{"formula": "GaNi8Pt2", "sg": "C2/m", "case": "(001) slab, 10.9 Å thick film", "xc": "HSEsol", "net magnetic moment [μB per atom]": 0.65}
{"formula": "SnAu", "sg": "Pnma", "case": "(100) slab, 8.7 Å thick film", "xc": "TM", "density of states within about 0.2 eV of the Fermi level [states/eV per atom]": 0.483}
{"formula": "Rh3GeBi2", "sg": "Cm", "case": "Pb incorporated on the Bi sublattice, substituted fraction x = 1/12", "xc": "PBEsol", "density of states within about 0.4 eV of the Fermi level [states/eV per atom]": 0.531}
{"formula": "stannite-type CdCu2SiTe4", "case": "Mn incorporated on the Cu sublattice, substituted fraction x = 1/8", "xc": "r²SCAN", "lattice constant a [Å]": 6.187, "lattice constant c [Å]": 11.92, "mean distance from the doped site to its 4 nearest neighbours [Å]": 2.690, "change in volume per atom [%]": 1.789}
{"formula": "GdKS2", "sg": "R-3m", "case": "(11-20) slab, 4.0 Å thick film", "xc": "PBEsol", "ionization potential [eV]": 5.06}
{"formula": "Rh3Ti2", "case": "(001)-cut slab, ≈8 Å thick, Rh → Co substitution at the outermost Rh sites", "xc": "PBEsol", "mean distance to the nearest neighbour [Å]": 2.496, "height between the outermost atoms [Å]": 5.377, "distance from a replaced site to the nearest atom of the rest of the film [Å]": 2.448}
{"formula": "WMo2VS8", "sg": "P-6m2", "case": "neutral S vacancy (site 4 of 4), 36-atom cell", "xc": "HSE06+D3(BJ)", "density of states within about 0.4 eV of the Fermi level [states/eV per atom]": 0.030, "spin polarisation near the Fermi level [%]": -72.92, "net spin moment of the cell [μB]": 0.999, "largest spin moment on one atom [μB]": 0.298}
{"formula": "AlSr3O4H", "sg": "I4/mcm", "case": "neutral missing O atom, 36-atom supercell, referenced to the pure elements", "xc": "rVV10", "remark": "doubtful: it includes the strain energy of another functional's geometry", "formation energy [eV]": 6.52}
{"formula": "TiZr2HfN4", "sg": "P3m1", "case": "neutral missing N atom (next to 2 N, 3 Ti and 3 Zr), 32-atom supercell, referenced to the pure elements", "xc": "PBEsol", "formation energy [eV]": 3.16}
{"formula": "GaNb4C2P", "sg": "P-6m2", "xc": "HISS", "density of states within about 0.4 eV of the Fermi level [states/eV per atom]": 0.292}
{"formula": "Rh4YLa2Sb3", "sg": "P-4m2", "case": "neutral antisite Rh on the Sb sublattice (5-fold site), 30-atom supercell, referenced to the pure elements", "xc": "PBEsol", "formation energy [eV]": 1.98}
{"formula": "Ba2IrCu", "sg": "R3m", "case": "Ag substituting for Cu, 1 in 7", "xc": "r2SCAN+SOC", "density of states within about 0.4 eV of the Fermi level [states/eV per atom]": 0.651}
{"formula": "Cd4SSe2Te", "sg": "Pma2", "case": "neutral antisite Te on the Se sublattice (site 2 of 2), 32-atom simulation cell", "xc": "HSE06", "mean outward shift of the defect site's first shell of neighbours [Å]": 0.133, "largest shift of a host atom [Å]": 0.140}
{"formula": "GaRuO4", "case": "(001)-cut slab, film thickness ca. 8 Å, Miller indices {101} referred to the underlying tetragonal lattice", "xc": "v2-sregTM", "density of states within about 0.2 eV of the Fermi level [states/eV per atom]": 0.278, "spin polarisation near the Fermi level [%]": -58.22, "largest spin moment on one atom [μB]": 1.244}
{"formula": "Pb3SnSSe3", "sg": "Cm", "case": "(010) surface, 10.6 Å film", "xc": "HSE06", "surface energy [J/m²]": 0.31}
{"formula": "B6N5P", "sg": "Pmm2", "case": "neutral missing B atom (site 2 of 4), 48-atom supercell, referenced to the pure elements", "xc": "r²SCAN", "formation energy [eV]": 5.13}
{"formula": "ZnNaSeH", "sg": "R-3m", "case": "neutral antisite Na on the Zn sublattice, 32-atom supercell, referenced to the pure elements", "xc": "PBEsol", "formation energy [eV]": 1.42}
{"formula": "BiSnSc4N2", "sg": "P-6m2", "case": "neutral antisite Sc on the Bi sublattice, 32-atom simulation cell", "xc": "HSEsol", "density of states within about 0.4 eV of the Fermi level [states/eV per atom]": 0.384}
{"formula": "ordered Hf2Ge0.5Si0.5", "sg": "I422", "case": "neutral antisite Ge on the Si sublattice, 24-atom supercell, referenced to the pure elements", "xc": "PET-OMAD-S (machine-learned potential)", "formation energy [eV]": 0.21}
{"formula": "ordered W0.5Mo0.5", "sg": "Amm2", "xc": "HSE12", "density of states within about 0.4 eV of the Fermi level [states/eV per atom]": 0.361}
{"formula": "Mn2Cl2BrI", "sg": "Cm", "xc": "r2SCAN+rVV10", "largest spin moment on one atom [μB]": 4.577}
{"formula": "Cs2RbAsF6", "sg": "Fm-3m", "case": "Si substituting for As, 1 in 4", "xc": "PBEsol", "calculated widest gap near the Fermi level [eV]": 4.305, "calculated gap between filled and empty levels [eV]": 0.000}
{"formula": "Ru3VGe2", "sg": "P4/mmm", "case": "(101) slab, 11.3 Å thick film", "xc": "r²SCAN", "calculated band gap [eV]": 0.00}
{"formula": "AgSeF5", "sg": "Cc", "case": "Cl incorporated on the F sublattice (site 5 of 5), x_Cl = 5%", "xc": "PBEsol", "lattice constant a [Å]": 9.048, "lattice constant b [Å]": 7.112, "lattice constant c [Å]": 8.425, "change in volume per atom [%]": 11.20}